First-principles data

Within RPBE at r2SCAN's lattice, the N$_{\mathrm{i}}$-B$_{\mathrm{Ga}}$ complex in wurtzite GaN (P6$_{3}$mc) (q = -1, point group Cs) is found to have a shortest N–B bond length at the defect of 1.452 Å.